Simulation summary

At the PBE+SOC level, SrIn2Al2 [#44] shows an electronic density of states near the Fermi level (within about 0.2 eV) of 0.248 states/eV per atom.

At the LDA level, WC-type tungsten mononitride shows an electronic density of states near the Fermi level (within about 0.2 eV) of 0.488 states/eV per atom and an avg. Fermi velocity vF of 7.335 10⁵ m/s.